Calculated properties

reaction Ru(acac)2(CO)2(g) → Ru(s) + 6 CH2CO(g) + H2(g), acac: acetylacetonate
functional: CCSD(T) with measured sublimation enthalpies
change in enthalpy on reaction, ΔH, at 298 K: 8.43 eV

In₂O₃ in the amorphous state, O atom (neighbours In at 2.11 Å (which has 6 O), In at 2.13 Å (6 O), In at 2.20 Å (5 O), In at 2.35 Å (6 O); 2.3 Å from the defect) at an O vacancy (charge +2; the missing O was bonded to 4 In; nearest metals In at 2.1 Å, In at 2.3 Å, In at 2.6 Å, In at 2.7 Å and In at 3.3 Å)
functional: HSE06 on r²SCAN geometries
remark: such values missed their lab check; a learned potential made the glass
NQCC C_Q for ¹⁷O: 0.81 MHz
EFG asymmetry parameter η: 0.28

Cu on Ga's site with added H near the interface of amorphous HfO2 on amorphous InGaZnO4, 3.1 Å into the amorphous InGaZnO4 from interface 1
functional: TASK
remark: one site in one model; the glass itself may hold the carrier; not checked against measurements
thermodynamic charge-state transition energy (+1/0) measured from the valence band top of amorphous InGaZnO₄: 0.56 eV

gas-phase conversion of Si(CH₃)₃(OH) to Si(CH₃)₂(OH)₂ via protonolysis by H₂O with release of CH₄
functional: ωB97X-D3(BJ)
length of the reacting Si–C bond in the first reactant: 1.87 angstrom
Mayer bond order in reactant 1 of the Si–C bond involved in the reaction: 1.11
Hirshfeld stockholder charge of the first reactant's silicon atom: 0.44 e
internuclear distance of the reacting H–O bond in the second reactant: 0.96 angstrom
Mayer bond order of the second reactant's reacting hydrogen–oxygen bond: 1.00

TiAl in P4/mmm, tetragonal, L1₀, constrained uniaxial strain normal to (110), lateral strains zero
functional: r2SCAN
remark: past the first instability in r2SCAN
bond length d of the most stretched Ti–Ti pair at a tensile strain of 30%: 3.654 angstrom
bond length d of the most stretched Ti–Ti pair at a tensile strain of 33%: 3.739 angstrom
bond length d of the most stretched Ti–Ti pair at a tensile strain of 36%: 3.823 angstrom
bond length d of the most stretched Ti–Ti pair at a tensile strain of 39%: 3.907 angstrom

gaseous AlF3(OMe2), name: (dimethyl ether)trifluoroaluminium
functional: binary-encounter-Bethe (BEB) theory on G0W0 levels//ωB97X-D3(BJ)
remark: this method missed its lab check
peak value of the total electron ionisation cross-section Q_ion: 12.7 Å²

oxygen interstitial near the heterointerface of an amorphous HfO₂ film on amorphous InGa₃Zn₂O₈, interface 2, 0.0 Å deep in a-HfO₂, charge +2 bonded to 2 O, charge -2 bonded to 2 Hf + 1 In + 1 Zn
functional: r2SCAN
remark: one site in one model; shallow levels aren't counted; includes a wider rearrangement of the stack; the defect moves or rebonds away from this site; its depth differs with its charge
stable charge state at the VBM of amorphous InGa₃Zn₂O₈: 1 e
stable charge state with the Fermi level at the conduction band minimum of a-InGa₃Zn₂O₈: -2 e

Co in Fm3̄m, cubic, freestanding [111]-oriented nanowire, 0.83 nm in diameter,, 31 atoms per unit cell, T = 300 K, transport along the wire axis
functional: PBEsol
remark: not checked against measurements; a lower magnetic state may have been missed
ballistic conductance: 4.55 G₀
ballistic conductance per unit cross-sectional area: 0.658 ×10¹⁵ S/m²
ratio of ballistic conductance per cross-sectional area to that of the bulk: 0.402
relative conductivity σ/σ_bulk (constant-τ approximation, same τ for both): 0.426
relative contribution of the majority spin channel to the total ballistic conductance: 56 %

MoP in P6̄m2, hexagonal, diffusion of interstitial Ir
functional: RPBE on r²SCAN geometries
remark: not checked against measurements
activation energy for migration in three dimensions: 1.85 eV
highest saddle-point energy along the Ir diffusion path relative to bulk Ir: 7.13 eV

oxygen vacancy near the interface of silicon (001) with Si₂N₂O, 4.0 Å into the amorphous Si₂N₂O from interface 1, site bonded to 2 Si, E_F at the VBM of Si, vs. O₂ molecules
functional: r2SCAN
remark: one site in one model; not checked against measurements
formation energy of the +2 charge state: 7.20 eV
formation energy of the +1 charge state: 7.13 eV
formation energy of the 0 charge state: 5.69 eV

amorphous In-Ga-O with In:Ga = 1:2, O atom (neighbours Ga at 1.88 Å (which has 3 O), Ga at 1.88 Å (4 O), Ga at 1.92 Å (4 O); 2.52 Å from the defect) at an O vacancy holding one H (charge -1; as H on metal; the missing O was bonded to 3 Ga; nearest metals Ga at 1.6 Å, Ga at 2.1 Å, Ga at 2.9 Å, In at 3.1 Å and In at 3.4 Å)
functional: r²SCAN ΔSCF
remark: not checked against measurements; a learned potential made the glass; metals trap two of the electrons, and in HSE06 such forms are almost never as stable as charge +1; includes a lasting rearrangement of the glass; without the cell's charged background, about 0.2 eV higher per unit of positive charge
O 1s core-level binding energy shift relative to the O average in the defect-free film: 0.52 eV

α-quartz SiO₂ in P3₂21, trigonal, complex formed by a Zr-for-Si substitution and a Cu interstitial, charge 0, spin 1/2, about C1 symmetry, nucleus: O with 1 Si at 1.59 Å and 1 Zr at 1.94 Å, 4.05 Å from the atom with the most spin
functional: DD-PBE0 on HSE06 geometries
remark: this charge is never the stable one
¹⁷O Fermi contact term: -13.4 MHz
¹⁷O dipolar hyperfine coupling T (A∥ = a_iso + 2T): -0.84 MHz
¹⁷O quadrupolar coupling constant C_Q: -2.76 MHz
net spin within the atom's Voronoi cell: 0.008 electrons

gas-phase protolysis Ru(Me-amd)2(CO)2 + (CH3)2NNH2 → Ru(CH3N(CH3)NH)(Me-amd)(CO)2 + HMe-amd, HMe-amd: N,N'-dimethylacetamidine, Me-amd: N,N'-dimethylacetamidinate
functional: ωB97M-V//ωB97X-D3(BJ)
transmission coefficient κ (Eckart tunneling, highest TS, 100 °C): 1
transmission coefficient κ (Eckart tunneling, highest TS, 200 °C): 1
transmission coefficient κ (Eckart tunneling, highest TS, 300 °C): 1
transmission coefficient κ (Eckart tunneling, highest TS, 400 °C): 1

cubic ZnTe, Fe-for-Zn substitution, charge state 0, 4 unpaired spins, defect concentration 1e20 cm⁻³
functional: r²SCAN + T-matrix and Boltzmann transport
remark: this method missed its lab check; leaves out scattering by the defect's spin or reorientation
κ_L (300 K, defect mass perturbation only): 18.0 W/m·K
lattice thermal conductivity κ_L at 300 K including only the force-constant perturbation of the defect: 17.1 W/m·K

V2AlC in P63/mmc, Cr migration by the vacancy mechanism, on Al's site, paired with a vacancy of Al
functional: optB86b-vdW on r²SCAN geometries
transition-state chromium magnetic moment: 2.25 μB

amorphous 2:3:1 indium-gallium-zinc oxide, O atom (neighbours Ga at 1.89 Å (which has 4 O), Zn at 1.98 Å (4 O), In at 2.13 Å (4 O), Ga at 2.18 Å (5 O); 3.51 Å from the defect) at an O vacancy holding one H (charge 0; as H on metal; the missing O was bonded to 2 In and 2 Ga; nearest metals Ga at 2.0 Å, In at 2.1 Å, Ga at 2.2 Å, In at 2.2 Å and Zn at 3.4 Å)
functional: HSE06 on r²SCAN geometries
remark: not checked against measurements; a learned potential made the glass; it may ionize in a larger cell; this form is never the stable one in HSE06
A_iso(¹⁷O): -90.0 MHz
smallest-magnitude principal value of the ¹⁷O hyperfine tensor: -80.0 MHz
intermediate-magnitude principal component of the oxygen-17 hyperfine interaction: -81.0 MHz
¹⁷O hyperfine tensor eigenvalue of greatest magnitude: -109 MHz